Computed values

formula; space group; system; method; remark; result
diamond (carbon); -; substitutional Mo dopant (MoC), neutral, 2 unpaired electrons; r²SCAN + T-matrix; "not checked against measurements; leaves out scattering by the defect's spin or reorientation"; resonant phonon-scattering frequency 5.5 THz
InGaZnO4 in the amorphous state; -; "O atom (bonded to 1 In, 1 Ga and 2 Zn; 3.15 Å from the defect) at an O vacancy holding two H (charge 0; as two H on metals; the missing O was bonded to 1 Ga and 2 Zn; nearest metals Zn at 1.5 Å, Zn at 2.7 Å, Zn at 2.8 Å, Zn at 3.5 Å and Ga at 3.5 Å)"; LAK on r²SCAN geometries; "such values missed their lab check; a learned potential made the glass; the structure isn't a minimum in HSE06; includes a lasting rearrangement of the glass"; quadrupole coupling C_Q of ¹⁷O 4.31 MHz
bare W(110); -; "Mo(CO)6 adsorbed on a full inhibitor layer of aniline (bound by aniline → C6H6N* + ½ H2; 2.0 per nm²), 1.48 nm² cell"; optB88-vdW//r²SCAN+rVV10; not checked against measurements; molecular adsorption energy (negative if bound) -0.67 eV
otherwise clean 2×1-reconstructed Si(001) under an in-plane strain of −1.5%; -; "reaction BH2* → BH* + H* (decomposition of an adsorbed fragment; the group's H moves to a surface Si atom that is three or more bonds from its site, and its B atom bonds to a surface Si atom that is two bonds from its site) at the two atoms of one dimer (Si-BH2 and Si-H), 2.29 nm² cell"; transition-state theory on r²SCAN+rVV10; "this method missed its lab check on barriers; a lower path may exist; a state with two lone dangling bonds may have a lower, spin-polarized form; the surface rearranged as it relaxed"; "log10 of the rate constant of crossing the barrier in s⁻¹ (from the start of the path, 400 °C) 0.2; log10 of the rate constant of crossing the barrier in s⁻¹ (from the start of the path, 600 °C) 3.3; log10 of the rate constant of crossing the barrier in s⁻¹ (from the start of the path, 800 °C) 5.2; log10 of the rate constant of crossing the barrier in s⁻¹ (from the start of the path, 1000 °C) 6.6"
the gas-phase reaction CH2F2 → CHF + HF; -; -; ωB97M-V//PBE0-D3(BJ); not checked against measurements; reaction enthalpy at 298 K 328.3 kJ/mol
interstitial hydrogen close to the interface between Al2O3 and GaN(0001); -; 2.5 Å into the GaN from interface 1, the Ga face, (0001), of GaN against Al2O3, bonded to 1 N at charge +1, bonded to 2 Ga at charge -1, Fermi level at the VBM of GaN, against H2 molecules; HSE06 hybrid DFT; "one site in one model; not checked against measurements"; "formation energy (charge 0) 2.93 eV; formation energy (charge -1) 4.69 eV"
w-aluminium nitride; -; H interstitial defect complexed with Ga replacing Al (H_i–Ga_Al), charge +1, atom: Al with 4 N at 1.83 to 2.09 Å and 3 Al at 2.58 to 2.59 Å, 2.0 Å from the defect; r²SCAN ΔSCF; such values missed their lab check, which had only other elements; "core-level Al 2p binding-energy shift (relative to the perfect crystal) 0.91 eV; initial-state part of the Al 2p shift (relative to the perfect crystal) 0.95 eV; final-state (screening) part of the Al 2p shift (relative to the perfect crystal) -0.04 eV"
single Sb dopant replacing a host atom 0.7 Å under the Ru(10-10) surface; -; Sb relaxes off the site; RPBE on rescaled rev-vdW-DF2 geometries; the same calculation in rev-vdW-DF2 missed its lab check on pure metals; "substitution energy (Sb taken from gaseous SbH3 minus 3/2 H2, Ru returned to solid Ru) -2.45 eV; segregation energy (from the like site 4.6 Å deep, negative if this site is favored) -2.42 eV"
MoOBr2 on the (111) surface of molybdenum; -; -; rev-vdW-DF2; -; "zero-point energy change on adsorption 0.03 eV; net Bader charge on the adsorbate -1.36 e; work function change on adsorption (one adsorbate per 1.2 nm²) 0.34 eV; highest harmonic wavenumber of the adsorbate 507 cm-1"
methylated amorphous SiO2 as a model for SiOCH, with 2.8 Si–CH3 nm⁻² and 1.4 OH nm⁻²; -; "pentakis(dimethylamido)tantalum adsorbed on a full inhibitor layer of acetic acid (bound by AcOH + OH* → C2H3O2* + H2O; 0.7 per nm²), 1.45 nm² cell, gas at 10 Pa"; transition-state theory on ωB97M-V//r²SCAN+rVV10; "not checked against measurements; one patch of a glass that a learned potential made; the slab may have a lower form; with estimated vibrations"; log10 of the equilibrium fractional coverage by the intact molecule, ignoring reactions (250 °C) -9.5
amorphous SiO2 with one OH group to six Si (modelled as Si36O75H6); -; reaction Si-O + H2O → Si-OH + H-O of one molecule with one Si-O bond, at one 1.62 Å bond picked for a low product, with the attacked Si bonded to 4 O, and the leaving O to 2 Si at an angle of 152° to the bond; r²SCAN on r²SCAN+rVV10 geometries; "not checked against measurements; the glass is a bond-switching model"; energy of the molecule beside the bond before it reacts (relative to the free gas and the empty glass) -0.61 eV
HBr adsorbed on the clean β-Mo2N(001) surface; -; coverage 0.69 per nm², intact; r²SCAN+rVV10; "this method missed its lab check; the surface is metastable, as it has a lower form; at best metastable, as a reacted form is lower in r2SCAN+rVV10"; adsorption energy (negative if bound) -0.57 eV
O vacancy in a stack of orthorhombic Hf0.5Zr0.5O2 sandwiched between TiN(111) electrodes with an O excess of 5.6 nm⁻²; -; 6.2 Å from the electrode's outer plane at interface 2, in the orthorhombic Hf0.5Zr0.5O2, at a site bonded to 2 Hf + 1 Zr, 6.3×10¹³ per cm²; r2SCAN meta-GGA; one site in one model; "number of Bader electrons that the electrode gains from the defect 0.01; shortest distance across the vacancy, Zr-Hf 3.47 Å"
H segregant at the Ti-terminated Mo(110)/TiN(111) coincidence interface; -; one solute atom per 0.98 nm², matched at 14:13 surface cells, rotated by 0.8°, TiN strained by 0.2% and -2.7%; r2SCAN meta-GGA; "this method missed its lab check; an idealized interface, with no sites tried inside the TiN"; "Rice-Wang change in the work of separation per solute atom (negative if embrittling) (solute on the TiN fracture surface) -0.89 eV; change in the work of separation per area (solute on the TiN fracture surface) -0.15 J/m²"
an adatom of Al on free-standing monolayer GaS; -; -; r²SCAN+rVV10; such values missed their lab check; "transition level above valence band (0/-1) 2.27 eV; transition level below conduction band (0/-1) 0.53 eV; transition level relative to the vacuum level (0/-1) -4.22 eV"
amorphous In-Ga-Zn oxide (In:Ga:Zn = 3:1:2); -; In atom (bonded to 5 O at 2.04 to 2.27 Å), defect-free, quenched sample 2; HSE06 on r²SCAN geometries; "such values missed their lab check, which had only other elements; a learned potential made the glass; the sign means little, as η is near 1"; quadrupole coupling C_Q of ¹¹⁵In 178 MHz
monoclinic zirconium oxide; #14; O vacancy complexed with Ga replacing Zr (VO–GaZr), charge -1, on the O site with 3 Zr at 2.05 to 2.16 Å, atom: O with 1 Ga at 2.08 Å and 3 Zr at 2.20 to 2.27 Å, 2.1 Å from the defect; PBEsol ΔSCF on r²SCAN geometries; such values missed their lab check; "core-level O 1s binding-energy shift (relative to the same site in the perfect crystal) -0.39 eV; core-level O 1s binding-energy shift (relative to the mean over O's sites in the perfect crystal) -0.17 eV"
one K atom on free-standing monolayer 1H-MoS2 with two neighbouring empty S columns; -; -; r²SCAN+rVV10; this method missed its lab check; "binding energy (at its deepest site, against the free atom, positive if bound) 3.28 eV; energy relative to the free atom (at the transition state for passing through) 1.87 eV; energy relative to bulk K (at its deepest site) -2.36 eV; energy relative to bulk K (at the transition state for passing through) 2.79 eV; energy relative to an adatom on the pristine sheet (at its deepest site) -1.34 eV; energy relative to an adatom on the pristine sheet (at the transition state for passing through) 3.81 eV"
shorted parallel-plate capacitor made of (0001)-oriented WZ Al0.67Sc0.33N and (111)-oriented, nitrogen-terminated HfN electrodes; -; 8 cation planes thick, ordered alloy with zigzag chains of the rarer cation, rock-salt HfN strained to fit the film, abrupt single-domain model, planes counted from the interface that the polarization points away from; r²SCAN+rVV10; "not checked against measurements; an electrode reconstructed"; "density of states at the Fermi level in cation plane 1 2.3e-05 per eV per cation; density of states at the Fermi level in cation plane 2 2.3e-06 per eV per cation; density of states at the Fermi level in cation plane 3 5.4e-07 per eV per cation; density of states at the Fermi level in cation plane 4 6.9e-07 per eV per cation; density of states at the Fermi level in cation plane 5 3.7e-06 per eV per cation; density of states at the Fermi level in cation plane 6 2.3e-05 per eV per cation"
β-trisilicon tetranitride; -; N vacancy (VN), on the N site with 3 Si neighbours at a mean 1.73 Å, net spin 0 μB at charge +3 and 1 μB at charge +2; HSE06 hybrid DFT; one charge is never the lowest (negative U); "mass-weighted displacement ΔQ between the charge states (+3/+2) 3.93 amu^½ Å; largest displacement of an atom between the charge states (+3/+2) 0.42 Å"
a-In–Ga–Zn–O with cation ratio In:Ga:Zn = 10:1:1; -; "H atom (neighbours In at 1.89 Å (which has 5 O), In at 2.24 Å (4 O); nearest O at 2.71 and 2.80 Å) at an O vacancy holding two H (charge +2; as one H on metal and a hydroxyl; the missing O was bonded to 2 In, 1 Ga and 1 Zn; nearest metals In at 2.1 Å, Zn at 2.2 Å, In at 2.2 Å, Ga at 2.4 Å and Ga at 3.7 Å)"; HSE06 on r²SCAN geometries; "such values missed their lab check, which had only other elements; a learned potential made the glass"; "quadrupole coupling C_Q of ²H 0.033 MHz; field-gradient asymmetry η 0.51"
initially bare CoSi2(111), ending in a Si-Co-Si trilayer, after adsorbing 3.6 H per nm²; -; removal of one surface atom as SiH4(g), 1.10 nm² cell; RPBE//r²SCAN+rVV10; "not checked against measurements; an upper bound"; removal energy (at the easiest site found, with any ligands taken from the surface) 2.93 eV
boron replacing a dangling-bond silicon atom back-bonded to three carbon atoms close to the interface of SiO2 with the polar surfaces of 4H-SiC; -; 0.8 Å into the 4H-SiC from interface 1, the Si face, (0001), of 4H-SiC against SiO2; HSE06 hybrid DFT; one site in one model; "net spin moment (charge state 0) 0.00 μB; length of the B atom's shortest bond, to C (charge state 0) 1.637 Å; intrinsic atomic orbital (IAO) charge of the B atom (charge state 0) 0.24 e"
amorphous MgSiO3; -; reaction Mg-O + HF → Mg-F + H-O of one molecule with one Mg-O bond, at one 2.03 Å bond picked for a low transition state, with the attacked Mg bonded to 5 O, and the leaving O to 1 Si and 2 Mg at angles of 132° and 134° to the bond, in the product; r²SCAN+rVV10; "a learned potential made the glass; other bonds change too; the molecule falls apart with no barrier; the attacked bond doesn't fully break"; "distance from the attacked Mg to the leaving O 2.41 Å; distance from the attacked Mg to the molecule's F 2.02 Å; distance from the molecule's F to the transferred H 1.54 Å; distance from the leaving O to the transferred H 1.00 Å"